PBEsol ΔSCF on r2SCAN+rVV10 geometries gives a C atom (in C4H10Al; bonded to 3 H and C; one of 2 alike) of reacted AlEt3 (split into C4H10Al (on O) and C2H5 (on Si)) on amorphous SiO2 with 4.1 Si-CH3 per nm² (coverage 0.69 per nm²) (remark: not checked against measurements; one small patch, and a learned potential made the glass; other products may be lower) a C 1s core-level shift with respect to C bound to 3 H and one C in gas-phase triethylaluminum of -0.17 eV.

r2SCAN + dilute-defect thermodynamics with r2SCAN vibrations predicts that interstitial Si in RhSi (Pnma) (in an open site, not as a dumbbell, lowest such form found) (remark: not checked against measurements) has a log10 of the equilibrium defect site fraction (per lattice site) at 400 °C, on-stoichiometry of -20.1, a log10 of the equilibrium defect concentration per lattice site at 400 °C with 0.2 at.% excess Rh of -29.9 and a log10 of the equilibrium defect concentration per lattice site at 400 °C with 0.2 at.% excess Si of -11.2.

RPBE//r2SCAN+rVV10 predicts that the reaction Ru(EtCp)(NC4H4) → C11H12NRu* + H* (by C-H scission; Ru(EtCp)(NC4H4) = (ethylcyclopentadienyl)(pyrrolyl)ruthenium) on clean cobalt (0001) surface (A = 0.84 nm² per cell) (remark: r2SCAN+rVV10 missed its lab check on barriers; a higher saddle may lie on the way; crowded by its periodic images) has a transition-state energy referenced to the reactants at infinite separation of 1.24 eV.

PBEsol ΔSCF on HSE06 geometries predicts that an O atom (bonded to 2 Si at 1.77 to 1.79 Å and 1 Al at 1.91 Å; 4.6 Å from the defect's centre; 0.4 Å into the amorphous Al2O3 from the interface) at an O vacancy (charge +2; 0.6 Å into the amorphous Al2O3 from the interface) in a stack of amorphous Al2O3 on amorphous SiO2 (remark: atoms' shifts narrowly missed their lab check; one small model of the interface) has a core-level shift (CLS) of O 1s from its mean binding energy inside the pristine (defect-free) amorphous Al2O3 of 2.83 eV, an initial-state O 1s CLS vs. the mean line of the defect-free a-Al2O3 interior of 2.89 eV and a final-state relaxation component of the oxygen 1s photoemission shift from the average line inside the amorphous Al2O3 before the defect is introduced of -0.06 eV.

ωB97X-D3(BJ) predicts that gaseous Pd(hfac) (name: (hexafluoroacetylacetonato)palladium) has a distance from central Pd to ligand O of 2.085 Å and a bond angle ∠(O–Pd–O) of 94 deg.

rev-vdW-DF2//r2SCAN+rVV10 predicts that the reaction [C5H7O2]* + HfCp2Cl2 → Cl* + [C5H7O2]Hf(C5H5)2Cl* (HfCp2Cl2 = dichlorobis(cyclopentadienyl)hafnium) at a full inhibitor layer of acetylacetone (enol) (bound by Hacac → C5H7O2* + ½ H2; 2.5 per nm²), less one molecule per cell, on clean ruthenium (0001) surface (A = 1.57 nm² per cell) (remark: not checked against measurements) has a transition-state energy referenced to the reactants at infinite separation of -0.26 eV, an E_a from the adsorbed state of 0.63 eV and an E(adsorbed products) − E(separated reactants) of -1.07 eV.

r2SCAN on r2SCAN+rVV10 geometries predicts that intact adsorbed SiMe3(OMe) on NiAl(110) (clean surface) (coverage 1.08 × 10¹⁴ cm⁻²) has a Φ (with adsorbate) of 3.47 eV.

PBE0-D3(BJ) predicts that the gas-phase reaction SbH2(NMe2) → SbH3 + MeN=CH2 (remark: not checked against measurements) has a ΔH‡ (298 K), one step of 278.1 kJ/mol and a single-step entropy of activation, ΔS‡, at 298 K and 1 bar of -3 J/(mol K).